According to r²SCAN, the Σ83 (119)[1-10] symmetric tilt grain boundary in fcc Al has a minimum Al-Al distance of 2.62 Å. At the r²SCAN level, the Σ9 (111)/(-1-15)[1-10] asymmetric tilt grain boundary in CsCl-type RuAl shows a minimum Al-Al distance of 2.54 Å, a shortest Al–Ru interatomic distance of 2.29 Å and a minimum Ru-Ru distance of 2.58 Å.